DFT results

With HSE06@PBE, we obtain for InGa<sub>2</sub>AlSb<sub>4</sub> (space group Pm) a theoretical minimum direct energy gap of 0.913 eV.
Calculations on Cs<sub>6</sub>OBr<sub>4</sub> (space group R-3c) (in the Rb<sub>6</sub>OBr<sub>4</sub> lattice) with AM05 yield a theoretical minimum direct energy gap of 2.383 eV.